Computed values

| compound | symmetry | theory | n-type doping limit (E_CBM − E_F) [eV] |
|---|---|---|---|
| Ba2(CN2)F2 | P-3m1 | the study of doping limits (r²SCAN, against HSE06's band edges) | 0.15 |
| LiSrN | P4_2/mmc | the study of doping limits (r²SCAN, against HSE06's band edges) | -1.281 |